DFT results

When a tin-on-tellurium substitution in magnesium telluride (MgTe) (No. 216) (1-in-27 replacement) is calculated with HSE, the net spin moment of the cell is 2 μB and the largest spin moment on one atom is 0.588 μB.

When CaGe₂PtSi (No. 107) is calculated with WC (remark: doubtful: it includes the strain energy of another functional's geometry), the formation energy is -0.6 eV per atom.

When a (100)-oriented surface of GeOSe₂Sr (No. 19) (film 4.6 angstroms in thickness) is calculated with r²SCAN, the electron affinity is 2.9 eV.

We ran GGA-PBEsol on ZnCdS₂ (zinc cadmium sulfide) (No. 6) and found that its formation energy is -0.7 eV per atom.

When intermetallic TiW₅AlCu (No. 25) is calculated with GGA-PBEsol, the density of states within about 0.4 eV of the Fermi level is 0.880 states/eV per atom and the energy of mixing from TiW5Al2 and TiW5Cu2 in the P-4m2 structure is 18.36 meV/atom.

We ran HSE on the (010) surface of Ga5AlP4As2 (Cm) (17.5 Å film) and found that its ionization potential is 5.7 eV.

When a (001)-oriented surface of intermetallic Pt₅NiCu₆ (No. 71) (film 5.7 angstroms in thickness) is calculated with HSE (remark: doubtful), the density of states within about 0.2 eV of the Fermi level is 0.262 states/eV per atom.

We ran HSE12s on a (101)-oriented surface of YPdAs₂ (yttrium palladium arsenide) (No. 129) (film 11.1 angstroms in thickness) and found that its density of states within about 0.2 eV of the Fermi level is 0.463 states/eV per atom.

We ran r²SCAN on the (100) surface of TlFeSe2 (C2/m) (5.1 Å film) (remark: doubtful) and found that its work function is 4.2 eV.

We ran HISS on the (110) surface of ZrSnO4 (C2/c) (9.2 Å film) and found that its calculated smallest direct gap is 5.279 eV.

We ran TASK on the (010) surface of Pb4AsI5 (C2/m) (8.9 Å film) and found that its electron affinity is 3.1 eV.

When a neutral missing gallium atom (next to 2 Ga and 10 V) in intermetallic V₅Ga₃ (No. 119) (32-atom supercell, V-rich conditions) is calculated with r²SCAN, the formation energy is 2.3 eV.

When a (010)-oriented surface of MgCdS₂ (magnesium cadmium sulfide) (No. 33) (film 8.1 angstroms in thickness) is calculated with EV93, the calculated smallest direct gap is 3.045 eV.

We ran r²SCAN on a hafnium-on-aluminum substitution in NiAs-type aluminium arsenide (No. 194) (1-in-18 replacement) and found that its substitution energy is -1.5 eV.

We ran r2SCAN+D3(BJ) on AsSb₂Te₂ (No. 12) and found that its density of states within about 0.4 eV of the Fermi level is 0.197 states/eV per atom.

When a 2D form of HfS₂Te₂V (No. 10) (2 layers thick) is calculated with r²SCAN, the net magnetic moment is 0.2 μB per atom.

We ran OFR2 on a titanium-on-niobium substitution in Ta₂NbSb (tantalum niobium antimonide) (No. 131) (1-in-8 replacement) and found that its density of states within about 0.4 eV of the Fermi level is 0.673 states/eV per atom.

When the (010) surface of TaRuSi (Pnma) (3.8 Å film) is calculated with HSE, the calculated band gap is 0.0 eV. As measured, bulk TaRuSi (oI36, Ima2) has a band gap of 0 eV (a metal, no gap).

We ran SevenNet-l3i5 (machine-learned potential) on a (101)-oriented surface of intermetallic Fe₅Co₃Pt₂ (No. 123) (film 10.8 angstroms in thickness) and found that its surface energy is 2.5 J/m².

We ran DFT-LDA on a neutral missing germanium atom (site 2 of 4) in C₂Ge₇Sn (No. 119) (supercell of 50 atoms) and found that its density of states within about 0.4 eV of the Fermi level is 0.248 states/eV per atom.

When intermetallic TiNb₂Mo₅ (No. 139) is calculated with r²SCAN, the volume is 16 Å³ per atom.

When the (11-20) surface of Ba2Pd6GaAl (R-3) (6.6 Å film) is calculated with HSE, the density of states within about 0.2 eV of the Fermi level is 0.282 states/eV per atom.

When Cu₄GeS₈SiZn₂ (No. 5) is calculated with HSE, the mean electron effective mass is 0.29 electron masses.

We ran r2SCAN+rVV10 on a platinum-on-nickel substitution in NbNi₃Se₄ (niobium nickel selenide) (No. 215) (1-in-12 replacement) and found that its substitution energy is 0.4 eV.